Relaxed structures from a DFT study of the Ga vacancy at the As core of the Lomer edge dislocation in GaAs (F-43m)

They can include metastable forms and reference structures, such as a clean host or a free molecule. Learned potentials proposed many of the starting structures, and made any amorphous part.

The defect in the dipole's cell (As280Ga279, charge -2, net moment 0.2 μB), relaxed in r2SCAN:
559
Lattice="19.9079 -20.1493 -2.0116 19.9108 20.1493 1.9971 0 0 16.0337" pbc="T T T"
Ga 19.965 -17.995 -0.009
As 22.059 -16.557 -0.01
As 18.095 -16.493 -0.009
Ga 24.451 -12.275 -0.01
Ga 20.458 -12.242 -0.009
Ga 16.553 -12.147 -0.007
Ga 12.634 -11.989 -0.006
As 26.519 -10.877 -0.008
As 18.538 -10.755 -0.008
As 22.467 -10.806 -0.009
As 10.617 -10.68 -0.005
As 14.641 -10.683 -0.007
Ga 8.626 -6.679 -0.004
Ga 12.601 -6.68 -0.006
Ga 16.507 -6.566 -0.007
Ga 20.385 -6.473 -0.008
Ga 24.421 -6.448 -0.006
Ga 28.589 -6.329 -0.023
Ga 32.465 -6.329 -0.024
As 10.615 -5.369 -0.004
As 6.721 -5.229 -0.005
As 14.507 -5.228 -0.003
As 18.361 -5.038 -0.005
As 22.327 -5.025 -0.004
As 26.386 -4.971 0.013
As 34.666 -4.971 0.01
Ga 9.394 -1.243 -0.006
Ga 11.828 -1.244 -0.003
Ga 5.557 -0.82 -0.004
Ga 15.668 -0.82 -0.004
Ga 1.551 -0.736 -0.003
Ga 19.68 -0.736 -0.006
Ga 23.713 -0.691 -0.002
Ga 37.34 -0.69 -0.009
Ga 27.737 -0.653 0.061
Ga 33.318 -0.652 0.058
As 30.526 -4.783 0.218
As 19.575 -19.392 1.996
Ga 18.309 -15.087 1.997
Ga 22.273 -15.135 1.995
As 20.343 -13.663 1.996
As 24.358 -13.732 1.994
As 16.478 -13.523 1.997
Ga 18.545 -9.361 1.997
Ga 22.48 -9.355 1.995
Ga 26.537 -9.369 1.994
Ga 30.526 -9.369 1.993
Ga 10.615 -9.338 1.999
Ga 14.634 -9.338 1.997
As 8.605 -8.022 2.001
As 12.627 -8.022 1.999
As 16.585 -7.936 1.998
As 20.481 -7.899 1.997
As 24.48 -7.921 1.995
As 28.52 -7.856 1.994
Ga 10.61 -4.037 2
Ga 6.841 -3.867 2
Ga 14.383 -3.867 2
Ga 18.151 -3.624 1.998
Ga 22.109 -3.588 1.996
Ga 26.217 -3.449 1.994
Ga 34.837 -3.447 1.991
As 8.789 -2.519 1.998
As 12.435 -2.52 2.003
As 5.126 -2.213 2
As 16.101 -2.212 2.001
As 20.025 -2.141 1.998
As 24.01 -2.11 1.996
As 37.043 -2.11 1.989
As 28.186 -2.028 1.995
As 32.868 -2.027 1.991
Ga 8.192 1.913 2
Ga 13.033 1.912 2.002
Ga 4.067 2.105 2.002
Ga 17.162 2.103 2
Ga 21.176 2.153 1.998
Ga 25.102 2.216 1.997
Ga 35.953 2.218 1.989
Ga 28.8 2.649 1.993
Ga 32.254 2.649 1.992
As 10.615 3.111 2.001
As 6.252 3.471 2.001
As 14.978 3.467 2.002
As 19.081 3.589 2.001
As 23.048 3.654 1.998
As 26.775 3.919 1.994
As 34.278 3.919 1.991
As 30.527 4.261 1.992
Ga 8.61 7.733 2
Ga 12.624 7.732 2
Ga 16.69 7.872 2.001
Ga 20.684 7.904 1.999
Ga 24.589 8.002 1.996
Ga 28.51 8.16 1.994
As 10.617 9.252 2.003
As 14.623 9.271 2.003
As 18.675 9.34 2
As 22.603 9.392 1.997
As 26.503 9.465 1.995
Ga 24.633 13.582 1.995
Ga 16.723 13.701 2.002
Ga 20.757 13.675 1.997
As 18.815 15.123 2
As 22.78 15.109 1.996
As 30.526 -4.783 3.768
Ga 27.736 -0.653 3.928
Ga 33.318 -0.652 3.924
Ga 19.961 -17.998 4
As 22.055 -16.559 3.999
As 18.091 -16.495 4.004
Ga 24.45 -12.275 3.998
Ga 20.458 -12.242 4
Ga 16.553 -12.148 4.001
Ga 12.634 -11.989 4.002
As 26.519 -10.877 3.995
As 18.538 -10.755 4.001
As 22.466 -10.806 3.998
As 10.617 -10.679 4.004
As 14.64 -10.683 4.002
Ga 8.626 -6.679 4.005
Ga 12.601 -6.68 4.003
Ga 16.507 -6.566 4.002
Ga 20.385 -6.473 4.001
Ga 24.421 -6.447 3.995
Ga 28.589 -6.328 4.01
Ga 32.465 -6.328 4.008
As 10.615 -5.369 4.004
As 6.721 -5.229 4.004
As 14.507 -5.228 4.005
As 18.361 -5.038 4.002
As 22.327 -5.025 3.997
As 26.386 -4.971 3.976
As 34.666 -4.971 3.972
Ga 9.395 -1.242 4.004
Ga 11.828 -1.244 4.006
Ga 5.557 -0.82 4.005
Ga 15.668 -0.82 4.005
Ga 1.551 -0.736 4.007
Ga 19.68 -0.736 4.003
Ga 23.713 -0.691 3.995
Ga 37.34 -0.69 3.988
As 7.754 0.529 4.003
As 13.473 0.527 4.007
As 3.689 0.701 4.006
As 17.541 0.699 4.005
As 21.566 0.756 4.003
As 25.58 0.852 4.008
As 35.474 0.854 4.001
As 29.275 1.299 3.991
As 31.778 1.299 3.991
Ga 10.616 4.645 4.005
Ga 6.415 4.918 4.005
Ga 14.815 4.915 4.006
Ga 18.867 5.012 4.005
Ga 22.834 5.061 4.004
Ga 26.679 5.29 3.996
Ga 34.375 5.29 3.993
Ga 30.528 5.559 3.994
As 8.587 6.221 4.005
As 12.646 6.22 4.005
As 16.783 6.413 4.005
As 20.799 6.483 4.005
As 24.665 6.626 4
As 28.518 6.828 3.998
As 32.537 6.828 3.995
Ga 14.607 10.78 4.004
Ga 18.662 10.792 4.004
Ga 22.597 10.787 4.001
Ga 26.507 10.811 3.999
As 16.662 12.227 4.003
As 20.66 12.248 4.001
As 24.557 12.212 3.999
As 12.623 12.293 4.004
Ga 22.988 16.524 3.999
Ga 19.035 16.561 4.001
As 21.116 18.008 3.999
Ga 30.528 -3.5 5.872
As 19.553 -19.4 6.002
Ga 18.305 -15.09 6.008
Ga 22.27 -15.137 6.003
As 20.34 -13.665 6.005
As 24.355 -13.734 6.001
As 16.476 -13.523 6.006
Ga 18.543 -9.361 6.005
Ga 22.477 -9.358 6.002
Ga 26.521 -9.388 6.005
Ga 30.526 -9.391 6.006
Ga 10.615 -9.338 6.008
Ga 14.634 -9.338 6.006
As 8.605 -8.021 6.009
As 12.627 -8.021 6.008
As 16.584 -7.936 6.007
As 20.48 -7.9 6.005
As 24.477 -7.923 5.998
As 28.511 -7.881 5.993
Ga 10.61 -4.036 6.008
Ga 6.836 -3.866 6.008
Ga 14.387 -3.866 6.009
Ga 18.165 -3.624 6.005
Ga 22.142 -3.592 5.998
Ga 26.247 -3.524 5.975
Ga 34.807 -3.524 5.972
As 8.787 -2.519 6.006
As 12.437 -2.52 6.012
As 5.116 -2.214 6.008
As 16.11 -2.213 6.008
As 20.049 -2.144 6.005
As 24.062 -2.114 5.997
As 36.989 -2.114 5.99
As 28.225 -2.026 5.962
As 32.829 -2.026 5.959
Ga 8.19 1.913 6.009
Ga 13.035 1.912 6.011
Ga 4.064 2.103 6.011
Ga 17.165 2.102 6.009
Ga 21.18 2.15 6.008
Ga 25.105 2.213 6.007
Ga 35.949 2.215 6
Ga 28.795 2.654 5.978
Ga 32.258 2.654 5.977
As 10.615 3.11 6.009
As 6.249 3.47 6.009
As 14.98 3.466 6.01
As 19.085 3.587 6.01
As 23.051 3.652 6.012
As 26.773 3.922 6.002
As 34.281 3.922 5.999
As 30.527 4.261 5.998
Ga 8.61 7.733 6.01
Ga 12.624 7.733 6.01
Ga 16.691 7.872 6.009
Ga 20.684 7.904 6.009
Ga 24.59 8.001 6.005
Ga 28.51 8.16 6.001
As 10.617 9.252 6.006
As 14.623 9.271 6.006
As 18.675 9.34 6.008
As 22.604 9.392 6.006
As 26.503 9.465 6.004
Ga 24.633 13.582 6.004
Ga 16.723 13.701 6.004
Ga 20.757 13.675 6.006
As 18.815 15.123 6.002
As 22.78 15.109 6.003
Ga 19.951 -18.003 8.007
As 22.047 -16.563 8.005
As 18.075 -16.508 8.007
Ga 24.445 -12.282 8.008
Ga 20.457 -12.242 8.007
Ga 16.551 -12.147 8.01
Ga 12.632 -11.988 8.011
As 26.515 -10.887 8.007
As 18.537 -10.756 8.009
As 22.465 -10.807 8.006
As 10.617 -10.678 8.012
As 14.639 -10.683 8.01
Ga 8.625 -6.679 8.013
Ga 12.601 -6.679 8.011
Ga 16.508 -6.565 8.01
Ga 20.386 -6.474 8.008
Ga 24.403 -6.465 8.003
Ga 28.488 -6.389 7.997
Ga 32.566 -6.389 7.996
As 10.615 -5.368 8.013
As 6.72 -5.228 8.012
As 14.509 -5.228 8.014
As 18.364 -5.037 8.01
As 22.33 -5.024 8.006
As 26.371 -4.973 7.997
As 34.681 -4.974 7.994
As 30.527 -4.858 7.99
Ga 9.394 -1.242 8.012
Ga 11.828 -1.243 8.014
Ga 5.548 -0.822 8.012
Ga 15.676 -0.821 8.012
Ga 1.534 -0.741 8.013
Ga 19.696 -0.741 8.01
Ga 23.742 -0.703 8.002
Ga 27.835 -0.658 7.976
Ga 33.22 -0.658 7.973
Ga 37.312 -0.703 7.995
As 7.748 0.527 8.011
As 13.478 0.524 8.015
As 3.677 0.697 8.013
As 17.552 0.696 8.012
As 21.588 0.749 8.01
As 25.626 0.822 8.004
As 35.427 0.823 7.997
As 29.281 1.331 7.998
As 31.772 1.33 7.998
Ga 10.616 4.641 8.014
Ga 6.412 4.915 8.014
Ga 14.818 4.912 8.014
Ga 18.87 5.01 8.013
Ga 22.838 5.057 8.015
Ga 26.682 5.292 8.005
Ga 34.372 5.292 8.001
Ga 30.528 5.557 8.002
As 8.585 6.216 8.012
As 12.647 6.215 8.012
As 16.785 6.411 8.013
As 20.802 6.481 8.014
As 24.666 6.625 8.009
As 28.52 6.828 8.007
As 32.535 6.829 8.004
Ga 14.623 10.76 8.015
Ga 18.666 10.789 8.011
Ga 22.599 10.787 8.01
Ga 26.508 10.811 8.008
As 16.666 12.224 8.006
As 20.662 12.247 8.009
As 24.558 12.212 8.008
As 12.632 12.268 8.003
Ga 22.974 16.524 8.007
Ga 19.001 16.557 8.003
As 21.092 18.005 8.006
As 19.553 -19.4 10.013
Ga 18.304 -15.091 10.008
Ga 22.267 -15.139 10.009
As 20.339 -13.666 10.009
As 24.352 -13.739 10.01
As 16.476 -13.524 10.013
Ga 18.543 -9.361 10.013
Ga 22.474 -9.362 10.011
Ga 26.515 -9.393 10.01
Ga 10.615 -9.337 10.017
Ga 14.634 -9.338 10.014
As 8.605 -8.021 10.018
As 12.627 -8.021 10.016
As 16.584 -7.935 10.015
As 20.48 -7.899 10.013
As 24.476 -7.925 10.011
As 28.514 -7.878 10.01
Ga 10.61 -4.036 10.017
Ga 6.835 -3.865 10.017
Ga 14.389 -3.865 10.017
Ga 18.17 -3.624 10.015
Ga 22.149 -3.595 10.013
Ga 26.245 -3.533 10.011
Ga 34.81 -3.534 10.008
Ga 30.528 -3.394 10.01
As 8.786 -2.519 10.014
As 12.438 -2.52 10.02
As 5.113 -2.215 10.017
As 16.114 -2.214 10.017
As 20.055 -2.146 10.015
As 24.071 -2.116 10.013
As 36.98 -2.116 10.006
As 28.232 -2.026 10.011
As 32.822 -2.026 10.009
Ga 8.186 1.91 10.016
Ga 13.038 1.909 10.018
Ga 4.057 2.1 10.018
Ga 17.172 2.098 10.016
Ga 21.19 2.145 10.014
Ga 25.13 2.193 10.014
Ga 35.924 2.195 10.006
Ga 28.794 2.658 10.01
Ga 32.26 2.657 10.009
As 10.615 3.106 10.017
As 6.245 3.466 10.016
As 14.985 3.462 10.018
As 19.093 3.583 10.016
As 23.067 3.639 10.015
As 26.773 3.924 10.011
As 34.28 3.924 10.008
As 30.527 4.262 10.009
Ga 8.606 7.723 10.019
Ga 12.627 7.722 10.019
Ga 16.696 7.865 10.018
Ga 20.685 7.904 10.016
Ga 24.592 8.001 10.013
Ga 28.511 8.16 10.011
As 10.617 9.24 10.017
As 14.627 9.261 10.017
As 18.676 9.339 10.015
As 22.605 9.392 10.014
As 26.504 9.466 10.012
Ga 24.632 13.583 10.012
Ga 16.742 13.684 10.012
Ga 20.756 13.674 10.013
As 18.812 15.124 10.011
As 22.777 15.11 10.011
Ga 19.96 -17.999 12.015
As 22.054 -16.56 12.014
As 18.091 -16.496 12.011
Ga 24.445 -12.282 12.013
Ga 20.456 -12.244 12.014
Ga 16.552 -12.148 12.017
Ga 12.633 -11.989 12.02
As 26.515 -10.887 12.014
As 18.537 -10.756 12.017
As 22.465 -10.808 12.015
As 10.616 -10.68 12.02
As 14.64 -10.684 12.018
Ga 8.625 -6.679 12.022
Ga 12.601 -6.679 12.02
Ga 16.508 -6.565 12.019
Ga 20.386 -6.474 12.018
Ga 24.403 -6.465 12.02
Ga 28.488 -6.389 12.024
Ga 32.566 -6.389 12.023
As 10.615 -5.368 12.021
As 6.72 -5.228 12.02
As 14.509 -5.228 12.022
As 18.364 -5.037 12.02
As 22.33 -5.025 12.02
As 26.371 -4.973 12.025
As 34.681 -4.974 12.023
As 30.527 -4.858 12.03
Ga 9.393 -1.242 12.02
Ga 11.828 -1.243 12.022
Ga 5.548 -0.822 12.021
Ga 15.676 -0.821 12.021
Ga 1.534 -0.741 12.024
Ga 19.696 -0.741 12.02
Ga 23.741 -0.703 12.024
Ga 27.835 -0.658 12.047
Ga 33.22 -0.657 12.043
Ga 37.311 -0.703 12.017
As 7.748 0.526 12.02
As 13.478 0.524 12.024
As 3.676 0.697 12.022
As 17.553 0.695 12.021
As 21.588 0.749 12.02
As 25.626 0.821 12.023
As 35.427 0.823 12.015
As 29.281 1.33 12.021
As 31.772 1.33 12.02
Ga 10.616 4.636 12.021
Ga 6.41 4.912 12.021
Ga 14.82 4.909 12.021
Ga 18.872 5.007 12.02
Ga 22.838 5.057 12.015
Ga 26.682 5.292 12.018
Ga 34.372 5.292 12.015
Ga 30.528 5.556 12.017
As 8.584 6.211 12.021
As 12.648 6.21 12.021
As 16.788 6.407 12.021
As 20.803 6.48 12.018
As 24.667 6.625 12.017
As 28.52 6.828 12.015
As 32.534 6.828 12.012
Ga 10.618 10.748 12.021
Ga 14.629 10.755 12.021
Ga 18.669 10.785 12.02
Ga 22.598 10.787 12.018
Ga 26.508 10.811 12.016
As 16.667 12.223 12.02
As 20.661 12.248 12.018
As 24.557 12.212 12.016
As 12.629 12.271 12.021
Ga 22.969 16.524 12.016
Ga 18.995 16.554 12.018
As 21.085 18.003 12.016
As 19.574 -19.392 14.02
Ga 18.308 -15.087 14.019
Ga 22.272 -15.136 14.019
As 20.342 -13.664 14.019
As 24.356 -13.734 14.019
As 16.477 -13.523 14.022
Ga 18.543 -9.362 14.021
Ga 22.476 -9.359 14.02
Ga 26.52 -9.389 14.016
Ga 30.526 -9.391 14.014
Ga 10.615 -9.338 14.025
Ga 14.634 -9.338 14.022
As 8.605 -8.022 14.026
As 12.627 -8.022 14.024
As 16.584 -7.936 14.023
As 20.48 -7.9 14.022
As 24.477 -7.924 14.025
As 28.511 -7.881 14.028
Ga 10.61 -4.036 14.025
Ga 6.836 -3.866 14.025
Ga 14.388 -3.865 14.025
Ga 18.165 -3.624 14.024
Ga 22.143 -3.592 14.028
Ga 26.247 -3.524 14.048
Ga 34.808 -3.524 14.045
As 8.787 -2.519 14.023
As 12.438 -2.52 14.028
As 5.116 -2.214 14.026
As 16.11 -2.213 14.027
As 20.049 -2.144 14.025
As 24.062 -2.114 14.029
As 36.989 -2.114 14.022
Ga 8.189 1.911 14.024
Ga 13.036 1.91 14.026
Ga 4.063 2.102 14.026
Ga 17.166 2.1 14.024
Ga 21.18 2.149 14.022
Ga 25.106 2.213 14.02
Ga 35.949 2.215 14.013
Ga 28.796 2.654 14.043
Ga 32.259 2.653 14.041
As 10.615 3.107 14.026
As 6.248 3.468 14.025
As 14.981 3.464 14.027
As 19.086 3.586 14.025
As 23.052 3.651 14.018
As 26.773 3.922 14.02
As 34.281 3.922 14.017
As 30.527 4.261 14.021
Ga 8.606 7.722 14.024
Ga 12.627 7.722 14.024
Ga 16.696 7.865 14.023
Ga 20.686 7.903 14.023
Ga 24.59 8.001 14.021
Ga 28.51 8.16 14.019
As 10.617 9.24 14.026
As 14.627 9.261 14.024
As 18.677 9.338 14.025
As 22.605 9.391 14.021
As 26.503 9.465 14.02
Ga 24.632 13.583 14.02
Ga 16.742 13.683 14.028
Ga 20.756 13.674 14.023
As 18.812 15.124 14.025
As 22.777 15.11 14.021
Ga 30.529 -3.499 14.148
As 28.225 -2.026 14.06
As 32.829 -2.026 14.057
As 7.753 0.528 16.028
As 13.474 0.526 16.033
As 3.688 0.701 16.03
As 17.541 0.699 16.029
As 21.567 0.755 16.027
As 25.581 0.852 16.019
As 35.474 0.853 16.011
As 29.275 1.299 16.029
As 31.778 1.299 16.028
Ga 10.616 4.641 16.029
Ga 6.414 4.915 16.03
Ga 14.817 4.913 16.03
Ga 18.868 5.011 16.029
Ga 22.834 5.06 16.026
Ga 26.679 5.29 16.026
Ga 34.375 5.29 16.023
Ga 30.528 5.559 16.024
As 8.586 6.217 16.031
As 12.646 6.216 16.031
As 16.783 6.412 16.031
As 20.799 6.482 16.028
As 24.665 6.626 16.025
As 28.518 6.827 16.023
As 32.537 6.828 16.021
Ga 14.623 10.76 16.027
Ga 18.666 10.788 16.029
Ga 22.598 10.786 16.026
Ga 26.508 10.81 16.024
As 16.666 12.224 16.033
As 20.662 12.247 16.026
As 24.558 12.212 16.024
As 12.632 12.268 16.039
Ga 22.973 16.524 16.026
Ga 19.001 16.557 16.032
As 21.092 18.005 16.026
